Ti5C4O [Immm] / MACE-MPA-0 (machine-learned potential) / ΔE_f: -1.28 eV per atom
ordered W0.25Mo0.75STe [Pmm2], neutral v_Te defect (next to 3 Mo), pure-element reservoirs, 24-atom supercell / HSE06 (remark: doubtful: it includes the strain energy of another functional's geometry) / formation energy: 2.80 eV
CsHF [C2/m], K_Cs defect, substitution level 1/8 / SOGGA / substitutional energy: 0.06 eV
Al4HfZr2C6 [R-3m] / PBEsol / bulk modulus: 201 GPa
PtSbAs [P2_13] / MN15-L / lowest photon energy hν with α ≥ 10 μm⁻¹: 0.974 eV / spectral reflectance at 589 nm: 53.97 % / n(589 nm): 5.272 / extinction coefficient k at 589 nm: 2.545 / n(193 nm): 1.566 / extinction coefficient k at 193 nm: 2.321
Ti2AlSn [P4/mmm], neutral Al_Sn defect, 32-atom host supercell / r²SCAN+rVV10 / near-Fermi-level density of states (DOS, window half-width ≈ 0.4 eV): 0.683 states/eV per atom
HfIrNi2Ge2 [P4mm] / BLYP / theoretical E_gap: 0.00 eV
IrAs3 (iridium triarsenide) [Im-3], Pd_Ir defect, substitution level 1/8 / r²SCAN / cell parameter a: 8.539 Å / doped-site bond distance d_avg, averaged over the 6 nearest neighbours: 2.497 Å / per-atom volume change ΔV/V_0: 0.866 %